Computed values

| compound | symmetry | case | functional | remark | result |
|---|---|---|---|---|---|
| Cu2ZnSnSe4 | I-42m | Li substituting for Cu, 1 in 10 | N12 | - | energy of substitution -1.46 eV |
| Mn2NbHf(110) surface | P4/mmm | slab thickness = 6.5 Å | HSE06 | - | total magnetic moment per atom 0.95 μB per atom |
| Ni5PdFe4Mn2 | P2/m | neutral antisite manganese on the nickel sublattice (Mn_Ni) (next to 4 Fe, 4 Mn, 2 Ni and 2 Pd), supercell size: 24 atoms, reference: pure elements | PET-OMat-S (machine-learned potential) | - | defect formation enthalpy ΔHf 0.60 eV |
| LuSBr | Pmmn | chlorine substitutional on sulfur (Cl_S), 1 in every 8 substituted | BEEF-vdW | doubtful: it includes the strain energy of another functional's geometry | energy of substitution 1.25 eV |